At the r²SCAN+rVV10 level, Tl3Sm2ErSe6 (C2/m) shows a volume of 29.0 Å³/atom.
According to r2SCAN meta-GGA, NiIr2Zn (C2/m) has a volume of 13.3 Å³/atom.
According to r²SCAN+U, Ba5Ti4TaO15 (Cmmm) has a volume of 13.1 Å³/atom.
At the r2SCAN meta-GGA level, CaAu6In (Pm-3) shows a volume of 19.6 Å³/atom.